First-principles data

## TlSe-type InGaSe2, substitutional Sn impurity at the Ga site (SnGa), 1 of 8 replaced
TASK results
density of states within about 0.4 eV of the Fermi level: 0.054 states/eV per atom